rubidium bismuth fluoride (Rb3BiF6) [R3, no. 146], V_Rb^0 (site 3 of 3), 30-site supercell; WC; total spin moment m_s of the cell: 1 Bohr magnetons; maximum spin magnetic moment on a single atom: 0.211 Bohr magnetons
stannite copper cobalt germanium sulfide, Zn_Cu, 1/8 substitution; r2SCAN+rVV10 (remark: not the ground state); computed largest spacing between adjacent energy levels near the Fermi level: 0.230 eV; computed energy gap between occupied and unoccupied states: 0.000 eV
intermetallic ZrAg2In [Fm-3m, no. 225], (110) face, t_film = 7.1 Å; HISS (remark: doubtful: it includes the strain energy of another functional's geometry); surface energy per unit area: 1.32 J/m^2
hafnium platinum silicide (HfPt2Si2) [I4/mmm, no. 139], (100) face, t_film = 7.9 Å; PET-MAD-S 1.6 (machine-learned potential); surface energy per unit area: 1.42 J/m^2